Simulation summary

An O atom (bonded to 4 In; 2.96 Å from the defect) at an O vacancy holding one H (charge +1; as H on metal; the missing O was bonded to 3 In and 1 Zn; nearest metals Zn at 1.9 Å, In at 2.1 Å, In at 2.2 Å, In at 2.4 Å and In at 3.6 Å) in amorphous multicomponent oxide with In, Ga and Zn cations in a mole ratio of 4:1:1 was studied in r2SCAN meta-GGA (remark: not checked against measurements; a learned potential made the glass; without the cell's charged background, about 0.2 eV higher per unit of positive charge; with the core hole its sign may differ), where its initial-state O 1s core-level shift (CLS) from the mean O binding energy in the defect-free film equals 0.23 eV and its O 1s BE shift (initial state only, same atom, defective minus pristine) equals 0.17 eV.
the electron-induced loss of a singly charged iodine cation from gas-phase SeI4 leaving neutral SeI3 and 2 free electrons was studied in r2SCAN-D4//ωB97X-D3(BJ) (remark: not checked against measurements), where its thermodynamic energy threshold E_thr at 0 K equals 10.96 eV.
the elementary step CH2C(CH)CH2O* + * → CH2C(C)CH2O* + H* on Ru(10-15) was studied in harmonic transition-state theory on optB88-vdW//rev-vdW-DF2 (remark: the same calculation in rev-vdW-DF2 missed its lab check on barriers), where its log₁₀ of the forward rate constant k_f (s⁻¹) at 200 °C equals 12.7, its log₁₀ of the forward rate constant k_f (s⁻¹) at 300 °C equals 12.9, its log₁₀ of the forward rate constant k_f (s⁻¹) at 400 °C equals 13.0 and its log10 of the reverse rate constant in s⁻¹ at 300 °C, per site at unit coverages equals 5.4.
Within CCSD(T)//ωB97X-D3(BJ), the dissociation of an isolated CHBr2 molecule into CBr2 and H⁻ upon capture of a free electron (remark: not checked against measurements) is found to have a thermodynamic energy threshold E_thr at 0 K of 2.95 eV.
The reaction Hacac → C5H7O2* + H* (by C-H scission; Hacac = acetylacetone (enol)) on amorphous-like RuO2 layer on Ru(0001) with 3.8 surface OH per nm² (modelling Ru's native oxide) (lateral cell area: 1.57 nm²) was studied in optB88-vdW//r2SCAN+rVV10 (remark: r2SCAN+rVV10 missed its lab check on barriers; a structure isn't fully relaxed; its electronic state is in doubt; one patch of a glass that a learned potential made; the path was followed in a higher electronic state), where its barrier height measured from the adsorbed state equals 0.97 eV and its TS energy relative to separated reactants equals -0.24 eV.
In at the Σ5 (210)[001] symmetric tilt grain boundary in bcc Mo (one solute atom per 0.89 nm²) was studied in RPBE (remark: the same calculation in r2SCAN missed its lab check), where its segregation energy at the most stable site, relative to a substitutional site in bulk Mo (negative = favorable segregation) equals -1.07 eV.
A Sn atom occupying a Pb lattice site in TiZrPb2O6 (space group R3m) (lattice site of multiplicity 3 and Wyckoff letter a, bonded to 9 O, bond lengths averaging 2.77 Å) was studied in DD-RSH-CAM, where its transition level (2+/0) above E_v equals 1.50 eV and its transition level (2+/0) below E_c equals 2.89 eV.
Sr-substituted polar orthorhombic ZrO2 with Sr on 3.12% of cation sites and 1.56% of the O sites vacant to compensate it (Zr31SrO63 SQS supercell, one configuration, matched to the polar phase's (001) plane at +3% biaxial strain, own lowest-energy orientation) was studied in DFT-LDA (remark: not checked against measurements), where its shortest lattice parameter of the pseudocubic cell equals 4.919 Å, its intermediate pseudocubic lattice parameter equals 5.172 Å and its largest pseudocubic lattice parameter equals 5.379 Å.
Within HSE06 on r2SCAN geometries, an O atom (bonded to 1 In and 2 Zn; 3.22 Å from the defect) at an O vacancy holding one H (charge +1; as H on metal; the missing O was bonded to 1 In, 2 Ga and 1 Zn; nearest metals Ga at 1.7 Å, In at 2.5 Å, Ga at 2.6 Å, Zn at 2.7 Å and Ga at 3.4 Å) in low-density a-InGaZnO4 (ρ = 5.53 g/cm³) (remark: such values missed their lab check; a learned potential made the glass) is found to have a NQCC C_Q for ¹⁷O of 5.76 MHz.
the aqueous cleavage of the Si-Si bond of SiH(SiH3)2-SiH3 (a cluster model of silicon) by water (3 further explicit waters, in pure water, direct path with no adduct) was studied in ωB97M-V/SMD//B3LYP-D4 (remark: this method missed its lab check), where its electronic energy of the entrance-channel complex relative to the separated-reactant asymptote equals -18.7 kJ/mol, its electronic energy of the first transition state relative to the separated reactants (Si-O forms, Si-Si breaks and H transfer) equals 102.1 kJ/mol, its electronic energy of the post-cleavage intermediate (new group on the central atom) minus the sum of the electronic energies of the isolated reactants equals 96.5 kJ/mol, its E_el(TS2, 2 H transfers) − E_el(separated reactants) equals 104.2 kJ/mol and its E_el(product complex) − E_el(separated reactants) equals -67.5 kJ/mol.
the decomposition of adsorbed Ir(acac)2 to adsorbed Ir(CH3C(O)CC(CH3)O)(acac) and adsorbed atomic hydrogen on Ir(211) (acac: acetylacetonate) was studied in optB88-vdW//rev-vdW-DF2 (remark: this method puts whole depositions too far uphill), where its reaction energy E_rxn, non-interacting separate adsorbates equals -0.56 eV.
Within r2SCAN-D4//ωB97X-D3(BJ), the gas-phase dissociative electron attachment e⁻ + CH3CCl3 → CH3CCl2⁻ + Cl (parent molecule: 1,1,1-trichloroethane) (remark: not checked against measurements) is found to have a thermodynamic energy threshold E_thr at 0 K of 1.85 eV.